hexagonal OSi₃Ti₅ [P6₃/mcm, #193], neutral silicon vacancy (V_{Si}), 36-atom cell, from the pure elements by DFT (PBEsol) → defect formation energy 3.54 eV
HfTa5N6 [P-3m1], neutral N vacancy (site 1 of 3), 48-atom cell, from the pure elements by DFT (PBEsol) → defect formation energy 3.50 eV
monoclinic Ge₁₃SiSn₂ [Cm, #8], neutral tin interstitial (Snᵢ), 32-atom cell, from the pure elements by HSE06 hybrid DFT (remark: doubtful: it includes the strain energy of another functional's geometry) → defect formation energy 3.81 eV
Ga5Al7 [C2/m], neutral Al vacancy (next to 8 Al and 4 Ga), 36-atom cell, Al-rich by r2SCAN meta-GGA → defect formation energy 0.00 eV